Calculated properties

Formula; System; Method; Remark; Migration energy of the Mn–vacancy pair on Cu sites along [-101] [eV]; Migration energy of the Mn–vacancy pair on Cu sites along [1-21] [eV]
Mn diffusion along the coincidence interface of Cu(111) with bcc Ta(110); 14:10 coincidence cell, rotation angle 10.2°, Ta strained by 3.1% and -2.7%; r²SCAN; "this method missed its lab check; an idealized interface; may depend on the cell's width"; 1.18; 1.18